Computed values

C5H6S4 in C2/c by r2SCAN+rVV10 → electrons per atom (filled shells, C 2p) 3.2, electrons per atom (filled shells, H 1s) 0.7, band centre from the valence band top (filled shells, H 1s) -5.63 eV, electrons per atom (filled shells, S 3p) 4.1, band centre from the valence band top (filled shells, S 3p) -3.17 eV
Sr₅Ag₄In in #123 by r2SCAN → nearest neighbours (Sr–Ag) 3.37 Å, nearest neighbours (Sr–In) 3.49 Å